Formula	Space group	Functional	Result
Ba2IrZn	Amm2	DFT (r2SCAN)	average interband ε₂ between 800 and 2500 nm 19
Na3AmI6	C2	r2SCAN+rVV10	shortest Am–I distance 3.10 Å; shortest Na–I distance 3.16 Å
NaTl2YCl6	R-3	r2SCAN with spin–orbit coupling	SOC-induced valence-band spin splitting 0.00 meV; spin-splitting parameter α of the valence band 0.00 eV Å; conduction band spin-splitting energy 0.00 meV; conduction-band spin-splitting constant α 0.00 eV Å
ZnBeSe2	Pna21	DFT (r2SCAN)	a-axis hole effective mass 0.74 m_e; hole effective mass along [010] 0.80 m_e; c-axis hole effective mass 1.3 m_e
C6H5F	P43212	r2SCAN+rVV10	electron band mass 3.50 m_e
Zr6PtSn	Pm-3	DFT (r2SCAN)	ε′(633 nm) -21; imaginary permittivity ε″ at 633 nm 28
Fr2NaVF6	C2/m	hybrid DFT (HSE06)	calculated E_g (direct) 3.60 eV; calculated electronic band gap E_g with SOC included 3.58 eV
Na2ZnPtO4	P2/m	DFT (r2SCAN)	3d-projected electron count per Zn site in the occupied bands 9.9; occupied Zn 3d band center relative to the valence band maximum -4.99 eV; 5d-projected electron count per Pt site in the occupied bands 7.7; occupied Pt 5d band center relative to the valence band maximum -4.26 eV; 2p-projected electron count per O site in the occupied bands 5.1; occupied O 2p band center relative to the valence band maximum -3.75 eV